According to r²SCAN+SOC, tetragonal Nb3Sb [P42/mmc, #131] (at a (001) biaxial strain of -2.4%) has a mean density of states in a window of roughly ±0.4 eV centred on EF of 0.491 states/eV per atom.
According to PW91, orthorhombic HfZrGa [Ima2, #46] has a mean density of states in a window of roughly ±0.4 eV centred on EF of 0.985 states/eV per atom.
According to GGA-PBEsol, boron substituting for carbon (B_C) (site 3 of 5) in triclinic Si6C5Ge [P1, #1] (substitution level 1/10) has a mean density of states in a window of roughly ±0.4 eV centred on EF of 0.049 states/eV per atom.
According to r²SCAN+rVV10, arsenic substituting for selenium (As_Se) in cubic palladium diselenide (substitution level 1/16) has a mean density of states in a window of roughly ±0.4 eV centred on EF of 0.530 states/eV per atom.